Calculated properties

We ran DFT-r2SCAN on RuTiAgBaO6 (P4mm) and found that its mean atomic volume is 12 Å^3/atom.